Simulation summary

1. PdAu₂Zn₂ [R3̄m, No. 166]: r²SCAN formation energy from the elements -0.33 eV atom⁻¹
2. Ca₄InSi₃ [Pmm2, No. 25]: r²SCAN elastic constant C44 30.6 GPa, elastic constant C55 38.6 GPa, elastic constant C66 45.9 GPa
3. TaMnFe [Imma]: r²SCAN reflectivity (450 nm) 55 %, reflectivity (550 nm) 61 %, reflectivity (633 nm) 63 %, reflectivity (650 nm) 63 %
4. Ca₂P₂O₇ [C2/m, No. 12]: r²SCAN electron effective mass along [101̄] 0.51 m_0, electron effective mass along b 0.55 m_0, conduction-band effective mass at 23° from [101] 0.59 m_0
5. Ir₂InGa₂ [I4/mmm, No. 139]: r²SCAN cell volume per atom 16.6 Å³/atom
6. BaZnGa2 [R-3m]: r²SCAN CIE L* 76, CIELAB red-green coordinate a* -1, CIELAB b* 1, CIELAB chroma C* 1
7. SrCaY4S8 [R3m]: r²SCAN r2SCAN band gap without spin-orbit coupling 2.84 eV
8. Ba₃AlS₄Br [Pnma, No. 62]: r2SCAN+rVV10 energy offset between the first and second valence bands 0.00 eV